Simulation summary

W₃CuTeI₅ (P1̄) by r2SCAN+rVV10 => volume 30.0 Å^3/atom
Ga₅NiSc (P4/mmm) by DFT (r2SCAN) => volume 15.9 Å^3/atom
CsK2Lu3O6 (C2/m) by hybrid DFT (HSE06) => computed direct gap E_g^dir 5.13 eV, density 7.07 g/cm3, formation energy ΔE_cp relative to the most competing phases 23 meV/atom
KBC₂N₄ (I4̄2d) by DFT (r2SCAN) => volume 13.9 Å^3/atom
LiF (Amm2) by hybrid DFT (HSE06) => computed energy gap 8.37 eV [lab value: LiF (Fm-3m): band gap 14.2 eV]
SnCl₂ (P2₁/c) by DFT (r2SCAN) => magnetization M 0.00 μ_B/atom
PdSb₂F₁₂ (R3̄) by r2SCAN+rVV10 => formation energy from the elements -2.29 eV per atom
eldfellite-type NaVS₂O₈ by r2SCAN+U => modulus of rigidity (G) 31 GPa, Young's modulus (Y) 75 GPa
Pa2O5 (Pbam) by DFT (r2SCAN) => formation energy from the elements -3.81 eV per atom
AlCrTiC (P6̄m2) by DFT (r2SCAN) => magnetization M 0.00 μ_B/atom
Si₃B₃N₇ (R3) by DFT (r2SCAN) => formation energy from the elements -0.97 eV per atom
Ca2Ag (Pnma) by DFT (r2SCAN) => volume 30.5 Å^3/atom
BeMnGe (P6₃/mmc) by DFT (r2SCAN) => maximum on-site magnetic moment 3.65 μ_B, saturation magnetic polarisation J_s 0.00 T, spin polarization ratio at the Fermi energy (absolute value) 0.0 %, energy of the lowest non-ferromagnetic order relative to the ferromagnetic state -152 meV per magnetic atom
Al₃BiYSe₅ (P3̄1m) by r2SCAN+rVV10 => formation energy from the elements -1.04 eV per atom
SrRbCl₃ (P4/mmm) by r2SCAN+rVV10 => computed direct gap E_g^dir 4.00 eV
LuOCl (R3̄m) by hybrid DFT (HSE06) => computed direct gap E_g^dir 6.33 eV
CaB2C2 (I4/mcm) by derived from r2SCAN and from AFQMC on cohesion (with the RPA's size correction) => AFQMC cohesive energy density 0.583 eV/Å³
AlNaCs₂As₂ (Ibam) by DFT-PBE => density 3.96 g/cm3, formation energy ΔE_cp relative to the most competing phases -54 meV/atom, cohesive energy E_c 2.55 eV per atom
MnP₂ (Pnnm) by DFT-PBE => volume 13.4 Å^3/atom
K2C3O4F6 (Cm), compare: mixture by BEEF-vdW => BEEF-vdW formation energy -1.889 eV per atom, formation energy uncertainty from the BEEF-vdW ensemble 0.116 eV per atom, ensemble spread of the energy of decomposition into competing phases 13 meV/atom, share of ensemble functionals that energetically favor it over the mixture of competing phases 0.0 %
ThTe3 (P21/m) by rev-vdW-DF2 => computed energy gap 0.31 eV
LiAlF4 (Cmcm) by DFT (r2SCAN) => density 2.79 g/cm3, formation energy ΔE_cp relative to the most competing phases 53 meV/atom, cohesive energy E_c 5.05 eV per atom
VCoCuAl4 (P4/mmm) by DFT (r2SCAN) => formation energy from the elements -0.37 eV per atom
Mn₄KAsS₃ (Amm2), transition: Néel by r2SCAN linear response => Weiss temperature from linear-response exchange parameters -2711 K, magnon bandwidth from linear-response theory 174 meV, spin-wave velocity (linear response) 46.3 km/s